Computed values

Q: What does rev-vdW-DF2//r²SCAN+rVV10 give for the reaction Hf(OtBu)4 → Hf(OtBu)3* + OtBu* (Hf(OtBu)4 = tetrakis(tert-butoxo)hafnium) on a-HfO2 with a surface OH coverage of 6.7 per nm² (surface cell area 2.39 nm²) (remark: r2SCAN+rVV10 missed its lab check on barriers; a higher saddle may lie on the way; an approximate top, which may be no true saddle; one patch of a glass that a learned potential made)?
A: The transition-state energy relative to the adsorbed state is 0.96 eV and the ETS relative to the separated reactants is -0.89 eV.

Task: estimate the rev-vdW-DF2 result for MoOCl4 on the Si-terminated tetragonal MoSi2(112) surface at an initial Mo coverage of 19.4 atoms/nm² (supercell area of 1.24 nm²) (remark: the surface itself rearranges; the layer rearranges into a lower form than its reference; an adsorbed state may be short-lived; it may split as it lands).
Answer: d_min(Mo_ads-Mo_surf) 2.69 Å, shortest Cl–Mo bond length between adsorbate and surface 2.38 Å, shortest O–Mo bond length between adsorbate and surface 1.98 Å, longest Mo–Cl bond in the adsorbed species 2.80 Å and d(Mo–O) in the adsorbate 2.02 Å

Q: What does transition-state theory on optB88-vdW//r²SCAN+rVV10 give for Mo(CO)6 adsorbed on a full inhibitor layer of benzotriazole (bound by benzotriazole + OH* → C6H4N3* + H2O; 2.1 per nm²) on a-SiO2 with a surface OH coverage of 4.1 per nm² (surface cell area 1.45 nm²) (remark: not checked against measurements; one patch of a glass that a learned potential made; the slab has a lower form; with estimated vibrations)?
A: The Arrhenius Ea for molecular desorption at 250 °C is 0.82 eV, the log10 of the molecular desorption rate constant in s⁻¹ at 150 °C is 6.6, the log10 of the molecular desorption rate constant in s⁻¹ at 250 °C is 8.5 and the log10 of the molecular desorption rate constant in s⁻¹ at 350 °C is 9.8.

Task: estimate the HSE06 ΔSCF on r²SCAN geometries result for a Zn atom (neighbours O at 1.85, 1.89 and 1.93 Å; nearest metal Ga at 3.00 Å; 3.32 Å from the defect) at an O vacancy (charge +2; the missing O was bonded to 1 Ga and 2 Zn; nearest metals Zn at 1.9 Å, Ga at 2.1 Å, Zn at 2.6 Å, Zn at 2.8 Å and Zn at 3.3 Å) in amorphous InGaZnO4 (remark: not checked against measurements; a learned potential made the glass; without the cell's charged background, about 0.2 eV higher per unit of positive charge).
Answer: Zn 2p core-level shift (CLS) from the mean Zn binding energy in the pristine film 0.35 eV

Q: What does optB88-vdW//r²SCAN+rVV10 give for RuO4 adsorbed on a full inhibitor layer of butanethiol (bound by BuSH → C4H9S* + ½ H2; 5.7 per nm²) on bare Ru(0001) (1.57 nm² cell) (remark: not checked against measurements; it binds more strongly between the inhibitors; the adsorbed precursor is ionized, so this holds only at about one per cell)?
A: The non-dissociative adsorption energy (negative if bound) is -1.19 eV.

Q: What does PBEsol give for an ordered alloy with C on 1 of 16 Si sites in Si (elemental silicon) [Fd-3m] (neutral Si15C supercell, space group F-43m, (111)[11-2] shear, all other stress components relaxed)?
A: The Cauchy shear stress at 1.4% shear strain is 0.71 GPa, the Cauchy shear stress at 3.5% shear strain is 1.74 GPa, the Cauchy shear stress at 7% shear strain is 3.26 GPa, the Cauchy shear stress at 10.5% shear strain is 4.30 GPa, the Cauchy shear stress at 14% shear strain is 5.10 GPa and the Cauchy shear stress at 17.5% shear strain is 5.66 GPa.